DFT results

Task: estimate the HSE06 on r²SCAN geometries result for an O atom (bonded to 2 In and 1 Ga; 2.03 Å from the defect) at an O vacancy (charge 0; the missing O was bonded to 4 In; nearest metals In at 1.9 Å, In at 2.1 Å, In at 2.2 Å, Ga at 3.3 Å and In at 3.6 Å) in a-In-Ga-O (cation ratio In:Ga = 1:2) (remark: such values missed their lab check; a learned potential made the glass).
Answer: ¹⁷O quadrupolar coupling constant C_Q 5.41 MHz

Task: estimate the PBEsol ΔSCF on r²SCAN+rVV10 geometries result for a surface Al atom (bonded to 3 N, and to O of the adsorbate; 0.1 Å below the adsorbate-free surface's top heavy atom) beside intact adsorbed acetylacetone (enol) on bare AlN(10-10) (coverage 1.08 per nm²) (remark: its lab check passed, but had no case like this; its calibration, in a metal, may not carry over; at best metastable, as a reacted form is lower).
Answer: Al 2p3/2 core-electron binding energy (CEBE) from the adsorbate-free substrate's vacuum level on a scale anchored to one measured line 78.00 eV

Task: estimate the HSE06 ΔSCF on r²SCAN geometries result for a complex of interstitial hydrogen and a missing gallium atom (Hᵢ–v(Ga)) in zinc blende gallium arsenide (space group F-43m, no. 216) (charge -2, atom: As with 3 Ga at 2.41 to 2.42 Å, 2.2 Å from the defect) (remark: such values missed their lab check; one k-point can split like atoms by about 0.3 eV).
Answer: As 3d core-level shift (CLS) referenced to the ideal bulk crystal -1.15 eV

Task: estimate the r²SCAN result for F_O in amorphous In-Ga oxide (In:Ga = 2:1) (oxygen site, original nearest neighbors: Ga 1.90 Å, In 2.03 Å, In 2.18 Å) (remark: a learned potential made the glass; not checked against measurements; one site in one model).
Answer: V_O filling energy per ½F₂ (charge 0 vacant, +1 occupied, ε_F at the CBM, negative if energy is released) -4.87 eV and V_O filling energy per ½F₂ (charge +2 vacant, +1 occupied, ε_F at the CBM, negative if energy is released) -4.20 eV

Q: What does rev-vdW-DF2//r²SCAN+rVV10 give for an inhibitor layer of butanethiol (bound by BuSH → C4H9S* + ½ H2) on bare Ru(0001) slab (slab cell with a surface area of 1.57 nm²) (remark: r2SCAN+rVV10 missed its lab check on layers' densities and losses)?
A: The maximum coverage before sites run out or added molecules gain over 2.0 eV less than the first is 5.7 molecules per nm².

Task: estimate the TASK on r²SCAN+rVV10 geometries result for tetragonal (P4mm) KNbO₃(001) sandwiched between MoO₂-terminated SrMoO₃(001) electrodes under short-circuit conditions (17 cation planes with KO outermost, SrMoO₃ (Pm-3m perovskite) strained to the film's in-plane cell, sharp-interface monodomain model) (remark: the same calculation in HSE06 missed its lab check; sensitive to the k-mesh; carriers spilled into the film in r2SCAN+rVV10, so barriers and fields reflect a pinned band edge, not the interface).
Answer: n-type SBH (polarization away from the interface) 0.11 eV, E_C − E_F at the interface that the polarisation points towards -0.45 eV, hole Schottky barrier height with polarization pointing away from the interface 2.33 eV and hole injection barrier at the electrode to which the polarization points 2.89 eV

Task: estimate the RPBE result for interstitial C at the Σ9 (221)[1-10] symmetric tilt grain boundary in fluorite CoSi2 (one solute per 1.27 nm² of boundary area) (remark: not checked against measurements).
Answer: solute-induced change in the work of separation per solute atom in the Rice-Wang model, solute staying where cleavage leaves it (negative = embrittling) 0.25 eV

Q: What does r²SCAN-D4//ωB97X-D3(BJ) give for gaseous OsOCl⁺ (triplet, cation of: chlorooxoosmium) (remark: a ground state's spin is unsure)?
A: The quintet-state electronic energy with respect to the triplet state is 0.38 eV.

Q: What does DD-r²SCAN give for interstitial hydrogen (Hᵢ) in wurtzite gallium nitride (lowest formation energy configuration for each q) (remark: not checked against measurements)?
A: The trap level E_t − E_v (+1/-1) is 3.03 eV, the ∂(ε(+1/-1) − E_VBM)/∂P is -9 meV/GPa and the pressure coefficient of the depth of the (+1/-1) charge transition level below the conduction band edge is 47 meV/GPa.

Q: What does PBE0-D3(BJ)//ωB97X-D3(BJ) give for the gas-phase protolysis MoO2Br2 + (CH3)2NNH2 → MoO2(CH3N(CH3)NH)Br + HBr (remark: the same calculation in ωB97M-V missed its lab check on transition metals' reaction enthalpies)?
A: The reaction enthalpy ΔH_r (298 K) is 1.1 kJ/mol.

Q: What does r²SCAN+rVV10 with HSE06 band edges give for interstitial chromium (Crᵢ) in monoclinic arsenic selenide (space group C2/m, no. 12) (remark: a lower state may be missing; such peaks were too low in GaN; this method missed its lab check on levels)?
A: The peak emission energy E_em for electron capture at charge +3 (if radiative) is 0.56 eV.

Task: estimate the LAK on r²SCAN geometries result for an O atom (bonded to 1 In, 1 Ga and 1 Zn; 3.08 Å from the defect) at an O vacancy holding one H (charge +1; as H on metal; the missing O was bonded to 1 In, 1 Ga and 2 Zn; nearest metals Ga at 1.9 Å, Zn at 2.0 Å, Zn at 2.4 Å, In at 2.8 Å and Zn at 3.6 Å) in amorphous In-Ga-Zn oxide (In:Ga:Zn = 1:3:6) (remark: such values missed their lab check; a learned potential made the glass).
Answer: ¹⁷O quadrupolar coupling constant C_Q 4.09 MHz

Q: What does optB88-vdW//rev-vdW-DF2 give for adsorbed SiH₃Cl on the Mo–Si-terminated t-MoSi₂(110) surface (t = tetragonal) (remark: the same calculation in rev-vdW-DF2 missed its lab check)?
A: The adsorption energy ΔE_ads (exothermic negative) is -1.52 eV and the E_f [SiH₄(g)/HCl(g)/H₂(g) reference] is -2.31 eV.

Task: estimate the rev-vdW-DF2 result for Ti(NH2)(HI) adsorbed on N/Ti-terminated TiN(100) (remark: some starts fell apart, so it may be short-lived).
Answer: smallest bond length between Ti of the adsorbate and N of the surface 1.90 Å, nearest-neighbor distance from adsorbate Ti to surface Ti 2.84 Å, smallest bond length between I of the adsorbate and Ti of the surface 3.31 Å, smallest bond length between N of the adsorbate and Ti of the surface 2.22 Å, r(Ti–I) within the adsorbate 2.70 Å and r(I–H) within the adsorbate 1.85 Å

Q: What does transition-state theory on ωB97M-V//r²SCAN+rVV10 with a CCSD(T) cluster correction give for the reaction O-H* + GaMe3 → O-GaMe2* + CH4 (first ligand exchange) on Si(100)-(2×1), with one OH and one H on each dimer, and every OH on the same side of the row (1.18 nm² cell) (remark: r2SCAN+rVV10 missed its lab check on barriers)?
A: The common logarithm of the barrier-crossing frequency per free site, in s⁻¹, from the gas at 1 Torr and 100 °C is -1.4, the common logarithm of the barrier-crossing frequency per free site, in s⁻¹, from the gas at 1 Torr and 200 °C is -1.0, the common logarithm of the barrier-crossing frequency per free site, in s⁻¹, from the gas at 1 Torr and 300 °C is -0.8, the common logarithm of the barrier-crossing frequency per free site, in s⁻¹, from the gas at 1 Torr and 400 °C is -0.6, the log10 of the rate coefficient in s⁻¹ for crossing the barrier out of the adsorbed state at 100 °C is -0.4 and the log10 of the rate coefficient in s⁻¹ for crossing the barrier out of the adsorbed state at 200 °C is 2.5.

Q: What does transition-state theory on HSE06-D3(BJ)//r²SCAN+rVV10 give for the etch step (*O)2Si(CH3)2 + H2O(g) → (*O)2Si(CH3)(OH) + CH4(g) (H2O replacing CH3) on non-crystalline SiO₂ carrying 4.1 Si-CH₃ moieties per nm² (attack on the 1.85 Å bond of the Si with pre-reaction bonds to O (1.64, 1.65 Å) and C (1.84, 1.85 Å), in a cell of 1.45 nm²) (remark: r2SCAN+rVV10 missed its lab check on barriers; may include the release of crowding strain; one patch of a glass that a learned potential made; one site of one small amorphous model)?
A: The log10 of the elementary-step rate per free surface site in s⁻¹ from the gas at p = 1 Torr and T = 25 °C is -30.3, the log10 of the elementary-step rate per free surface site in s⁻¹ from the gas at p = 1 Torr and T = 250 °C is -16.4, the log10 of the elementary-step rate per free surface site in s⁻¹ from the gas at p = 1 Torr and T = 600 °C is -8.9, the common logarithm of the rate coefficient in s⁻¹ for crossing the barrier from the adsorbed state at 25 °C is -26.2, the common logarithm of the rate coefficient in s⁻¹ for crossing the barrier from the adsorbed state at 250 °C is -10.3 and the common logarithm of the rate coefficient in s⁻¹ for crossing the barrier from the adsorbed state at 600 °C is -1.9.

Q: What does PBEsol on HSE06 geometries give for a complex of a missing oxygen atom and boron on the silicon site (v(O)–B(Si)) in orthorhombic disilicon dinitride oxide (space group Cmc2₁, no. 36) (charge 0, spin 1/2, about C1 symmetry, nucleus: O with 2 Si at 1.62 Å, 3.78 Å from the atom with the most spin)?
A: The isotropic part of the ¹⁷O hyperfine tensor is -6.34 MHz, the anisotropic ¹⁷O hyperfine coupling constant b (A∥ = a + 2b) is -0.51 MHz, the ¹⁷O C_Q is -5.03 MHz and the ∫(ρ↑ − ρ↓) dV over the atom's Voronoi cell is 0.004 electrons.

Task: estimate the r²SCAN result for mercury on the hafnium site (Hg(Hf)) in monoclinic hafnia (space group P2₁/c, no. 14) (total magnetic moment 0 μB for q = +2 and 1 μB for q = +1).
Answer: configuration coordinate displacement ΔQ for the +2/+1 transition 3.81 amu^½ Å and max. atomic displacement, +2/+1 0.23 Å

Q: What does r²SCAN+rVV10 give for wurtzite Zn0.67Mg0.33O with Ca on 8.33% of the cation sites (stress-free, one quasi-random Zn28Mg16Ca4O48 cell) (remark: not checked against measurements)?
A: The square of the thickness-mode electromechanical coupling factor k_t is 17.8 %.

Task: estimate the r²SCAN result for a Ga atom (bonded to 4 O at 1.80 to 1.92 Å) (the lower in coupling of 2 such) in amorphous InGaZnO4 (cooled at 270 K/ps) (defect-free, quenched sample 2) (remark: such values missed their lab check; a learned potential made the glass).
Answer: quadrupole interaction constant C_Q of the ⁷¹Ga nucleus -21.2 MHz and η_Q 0.76

Q: What does LAK ΔSCF on r²SCAN geometries give for a metal with a share of the trapped electrons at an O vacancy holding one H (charge -1; with two electrons trapped on metals) in a-Ga-Zn-O (cation ratio Ga:Zn = 1:5) (remark: not checked against measurements; a learned potential made the glass; without the cell's charged background, about 0.2 eV higher per unit of positive charge; some sites may ionize in a larger cell; most sites are probably less stable than at charge +1)?
A: The average Zn 2p binding energy shift for 9 sites occupied by Zn, with respect to the Zn average in the defect-free film is -0.02 eV, the Zn 2p BE shift vs. the defect-free film's Zn mean (lowest of 9 Zn sites) is -0.55 eV and the highest zinc 2p binding-energy shift among the 9 sites occupied by zinc, with that element's mean in the defect-free film taken as zero is 0.59 eV.

Q: What does ωB97M-V/SMD//B3LYP-D4 give for the second transition state in the aqueous cleavage of the Si-O bond of SiF3-OSi(CH3)3 (a cluster model of a silylated oxide or low-k film) by HF2⁻ (3 further explicit waters, etchant at 1 mol/L, associative path; at this point: Si-F forms and 4 H transfers)?
A: The WBI of the Si–O bond to the leaving group is 0.63, the IAO charge on the central Si atom is 2.01 e, the net atomic charge of the leaving O from IAO population analysis is -0.99 e and the Wiberg bond index of the forming Si–F bond is 0.14.

Q: What does r²SCAN-D4//ωB97X-D3(BJ) give for the gas-phase ion-pair formation e⁻ + SiMe(NMe2)3 → Si(NMe2)3⁺ + CH3⁻ + e⁻ (remark: not checked against measurements)?
A: The thermochemical threshold E_th(0 K) is 8.71 eV.

Task: estimate the PBE0-D3(BJ)//ωB97X-D3(BJ) result for the gas-phase dissociation HfCp(NH2) → HfCp + NH2 (remark: not checked against measurements).
Answer: bond dissociation energy (BDE) at 0 K 4.41 eV

Q: What does r²SCAN-D4//ωB97X-D3(BJ) give for the reaction V(OH)(g) → V(g) + OH(g) (remark: not checked against measurements; a ground state's spin is unsure)?
A: The bond dissociation energy (BDE) at 0 K is 4.96 eV.

Q: What does r²SCAN+rVV10 give for the reaction SiHCl3(g) → SiHCl2* + Cl* (dissociative adsorption; SiHCl2 goes to the Ge atom and Cl to the Si atom) at neighbouring atoms of two dimers in one row (bare Si and bare Ge) on 2×1-reconstructed Si(001), otherwise H-terminated (lateral cell area of 2.36 nm²)?
A: The product-state bond length of the newly formed Si–Ge bond is 2.37 Å and the product-state bond length of the newly formed Cl–Si bond is 2.08 Å.

Q: What does r²SCAN+rVV10//rev-vdW-DF2 give for CNH adsorbed on Ir(111) (remark: the same calculation in rev-vdW-DF2 missed its lab check)?
A: The E_f [CH₄(g)/NH₃(g)/H₂(g) reference] is 1.61 eV.

Task: estimate the ωB97M-V/SMD//B3LYP-D4 result for the HCl + GeH₂(SiH₃)₂ reaction yielding GeH₂Cl(SiH₃) + SiH₄ in water (1 M undissociated species in pure water, implicit solvent only) (remark: checked against only a few measurements).
Answer: ΔG of reaction (25 °C) -57.5 kJ/mol and Δ_rE (electronic) -54.6 kJ/mol

Q: What does PBEsol ΔSCF on r²SCAN+rVV10 geometries give for a surface Ti atom (bonded to 7 Si, and to N of the adsorbate; 0.1 Å below the adsorbate-free surface's top heavy atom) beside intact adsorbed N2 on clean C54-TiSi₂(001) (adsorbed at a surface density of 0.64 × 10¹⁴ per cm²) (remark: its lab check passed, but had no case like this; the thin slab distorts; the surface is metastable, as it has a lower form; a bond of the surface opens)?
A: The Ti 2p3/2 binding energy shift relative to the substrate peak is 0.35 eV.

Q: What does r²SCAN ΔSCF on HSE06 geometries give for a Si atom (bonded to 4 C at 1.89 Å; 3.6 Å from the defect's centre; 5.7 Å into the 4H-SiC from the interface at the Si face (0001) of 4H-SiC) at interstitial H (charge -1; 2.5 Å into the 4H-SiC from the interface at the Si face (0001) of 4H-SiC) in a stack of SiO2 on the polar faces of 4H-SiC (remark: atoms' shifts narrowly missed their lab check; one small model of the interface; the frozen core made Si's shifts 12% too large in test molecules)?
A: The Si 2p XPS peak shift toward higher binding energy relative to the mean line inside defect-free 4H-SiC is -0.36 eV.

Task: estimate the PBEsol at r²SCAN's lattice result for a complex of oxygen on the nitrogen site and magnesium on the silicon site (O(N)–Mg(Si)) in beta-silicon nitride (space group P6₃/m, no. 176) (charge state -1, Cs symmetry).
Answer: interatomic distance d_O–Si from the defect O, averaged over 2 adjacent Si atoms 1.688 Å

Task: estimate the r²SCAN ΔSCF on HSE06 geometries result for an O atom (bonded to 3 Hf at 2.00 to 2.19 Å; 4.4 Å into the amorphous Hf0.5Zr0.5O2 from the interface) in a stack of a-Hf₀.₅Zr₀.₅O₂ on a-SiO₂ (remark: atoms' shifts narrowly missed their lab check; one small model of the interface).
Answer: O 1s binding energy shift relative to the average inside the amorphous Hf₀.₅Zr₀.₅O₂ -0.37 eV